Calculated properties

| crystal | space group | method | site-resolved spin magnetic moment of Rh [Bohr magnetons] |
|---|---|---|---|
| B2 YRh | - | r2SCAN+D3 | 0.00 |
| Rh2Si (rhodium silicide) | Pnma, no. 62 | revPBE+D3 | 0.00 |